an O vacancy in amorphous InGaZnO4 (cooled at 270 K/ps), mean over sites by r2SCAN + transition-state theory (remark: a learned potential made the glass; not checked against measurements; leaves out hops that are too fast for the theory, which lowers the mean) -> lg(k/s⁻¹) of lowest-barrier vacancy hopping at 100 °C in charge state +2 4.0